Computed values

r2SCAN meta-GGA run on orthorhombic ZnPt2RhO6 (No. 65) finished: density of states at the Fermi level with spin-orbit coupling = 0.34 per eV per atom, cohesive energy with SOC = 4.28 eV per atom
HSE06 hybrid DFT run on monoclinic BaTiNb2O8 (No. 12) finished: computed band gap = 4.5 eV
r2SCAN meta-GGA run on tetragonal Y2Rh5Al2Sn (No. 127) finished: ΔEf = -0.9 eV per atom
r2SCAN meta-GGA run on tetragonal LiCmCl4 (No. 88) finished: Cl quadrupolar coupling constant CQ (absolute value) = 12.1 MHz, Cl NQR frequency ν_NQR (highest line) = 6.27 MHz
r²SCAN+rVV10 run on triclinic C8H14NO7V (No. 2) finished: ΔEf = -0.7 eV per atom
r²SCAN+rVV10 run on triclinic In2I2Br (No. 1) finished: mean Bader atomic volume of indium = 30.0 Å3, mean Bader atomic volume of iodine = 49.6 Å3, mean Bader atomic volume of bromine = 38.7 Å3
r²SCAN+rVV10 run on tetragonal Na3I2Br (No. 139) finished: effective mass of holes in the a–b plane = 1.3 m_0, hole eff. mass (c direction) = 4.2 m_0
r2SCAN meta-GGA run on hexagonal Zr6RuSn2 (No. 189) finished: reflectivity at 450 nm = 49 %, reflectivity at 550 nm = 48 %, reflectivity at 633 nm = 55 %, reflectivity at 650 nm = 55 %
r2SCAN meta-GGA run on hexagonal Zr3Ni2IrAl3 (No. 189) finished: reflectivity at 450 nm = 53 %, reflectivity at 550 nm = 58 %, reflectivity at 633 nm = 59 %, reflectivity at 650 nm = 59 %
r²SCAN+rVV10 run on triclinic C32H30Si2 (No. 2) finished: C44 = 6.8 GPa, C55 = 6.4 GPa, C66 = 7.0 GPa, C14 = -3.1 GPa, C15 = 1.7 GPa, C16 = -1.8 GPa
r2SCAN meta-GGA run on rhombohedral SrPdGaAl (No. 160) finished: average Sr Bader charge = 1.36 e, average Pd Bader charge = -1.93 e, average Ga Bader charge = -0.45 e, average Al Bader charge = 1.02 e
r2SCAN meta-GGA run on α-Ta3P finished: CIE 1976 lightness = 78, CIELAB a* (+ red, − green) = 0.00, b* coordinate in CIELAB colour space = 2, CIELAB chroma C* = 2
r²SCAN+rVV10 run on triclinic C17H19N (No. 2) finished: volume per atom = 9 A^3/atom
r²SCAN+rVV10 run on La4PdPTe2 (P2/m) finished: principal EFG component Vzz at the P site = 0.53 ×10²¹ V/m², EFG asymmetry parameter η at the P site = 0.18
r2SCAN meta-GGA run on HfVGe (P4/nmm) finished: ρλ along the worst axis = 47.4 ×10⁻¹⁶ Ω m²
r²SCAN+rVV10 run on trigonal BaPb2(BO3)2 (No. 147) finished: n-type DOS effective mass = 2.5 m_0, effective density of states for electrons at T = 300 K = 9.9e+19 cm^-3, energy separation between the two lowest conduction bands = 1.00 eV, hole effective mass = 4.7 m_0, hole density-of-states effective mass = 14 m_0, 300 K effective density of valence-band states NV = 1.3e+21 cm^-3
r²SCAN+rVV10 run on monoclinic K3Dy2BiTe6 (No. 12) finished: energy spacing of the two uppermost valence bands = 0.00 eV
r²SCAN+rVV10 run on NaInThCl6 (P-31c) finished: In 5s orbital occupancy per atom = 2.0, centre of gravity of the occupied In 5s states with respect to the top of the valence band = -1.79 eV, In 5p orbital occupancy per atom = 0.7, Th 6d orbital occupancy per atom = 2.0, Th 5f orbital occupancy per atom = 0.6, centre of gravity of the occupied Th 5f states with respect to the top of the valence band = -2.44 eV
r2SCAN meta-GGA run on BaNb8O14 (Pbam) finished: energy spacing of the two uppermost valence bands = 0.00 eV
r2SCAN meta-GGA run on Ag2CdSiTeS3 (Cm) finished: C44 = 22.6 GPa, C55 = 17.5 GPa, C66 = 10.1 GPa, C15 = 0.3 GPa, C25 = 0.5 GPa, C35 = 2.1 GPa
r2SCAN meta-GGA run on monoclinic Ac3Re2O10 (No. 12) finished: maximum sphere-projected spin moment = 0.16 μB
r²SCAN+rVV10 run on TlYbInTe3 (Cmcm) finished: In 5s orbital occupancy per atom = 1.1, occupied In 5s band center relative to the Fermi level = -7.24 eV, In 5p orbital occupancy per atom = 1.8, Te 5s orbital occupancy per atom = 1.7, occupied Te 5s band center relative to the Fermi level = -11.78 eV, Te 5p orbital occupancy per atom = 4.4
r2SCAN meta-GGA run on monoclinic MgHfAu4 (No. 12) finished: absorption cross section per unit volume of a small sphere in water from 400 to 700 nm = 16 μm²/μm³, absorption cross section per unit volume of a small sphere in water from 700 to 1350 nm = 6.9 μm²/μm³
r2SCAN meta-GGA run on orthorhombic MgRh6Al5 (No. 71) finished: partial DOS of Rh 4d states at EF per eV and Rh atom = 0.16, partial DOS of Al 3p states at EF per eV and Al atom = 0.088
r²SCAN shifted to the HSE06 gap run on tetragonal PmAsO4 (No. 141) finished: static refractive index n(0) = 1.79, optical dielectric constant = 3.21, index of refraction n for 589 nm light = 1.81, long-wavelength birefringence = 0.082, optical birefringence at 589 nm = 0.085, Abbe number (νd) = 55
r²SCAN+rVV10 run on monoclinic C8H8Br2O2 (No. 14) finished: electron mass in a direction 12° away from the perpendicular to the b–c plane = 1.1 m_0, electron m* (∥ b) = 1.9 m_0, me* (12° from [001]) = 19 m_0
r2SCAN meta-GGA run on orthorhombic ScGe (No. 63) finished: CIE 1976 lightness = 72, CIELAB a* (+ red, − green) = -2, b* coordinate in CIELAB colour space = 1, CIELAB chroma C* = 3
r²SCAN+rVV10 run on tetragonal Y2Bi (No. 139) finished: real part ε1 of the complex permittivity for 633 nm light = 5.5, Im(ε) at 633 nm = 9.3
r²SCAN+rVV10 run on CsYbCl3 (Pm-3m) finished: principal EFG component Vzz at the Cs site = 0.00 ×10²¹ V/m², principal EFG component Vzz at the Yb site = 0.00 ×10²¹ V/m², principal EFG component Vzz at the Cl site = 3.12 ×10²¹ V/m², EFG asymmetry parameter η at the Cl site = 0.00, Cl quadrupolar coupling constant CQ (absolute value) = 6.16 MHz, Cl NQR frequency ν_NQR (highest line) = 3.08 MHz
r2SCAN meta-GGA run on tetragonal Ru2GaAl (No. 123) finished: hyperbolic bandwidth = 0.00 eV, mean imaginary part of the interband dielectric function from 800 to 2500 nm = 6.2
r2SCAN meta-GGA run on Hf2ZrIn (I4/mmm) finished: In 5p orbital occupancy per atom = 2.5, occupied In 5p band center relative to the Fermi level = -2.51 eV
r²SCAN+rVV10 run on monoclinic AgBiAuSe3 (No. 11) finished: absorption cross section per unit volume of a small sphere in water from 400 to 700 nm = 8.4 μm²/μm³, absorption cross section per unit volume of a small sphere in water from 700 to 1350 nm = 7.3 μm²/μm³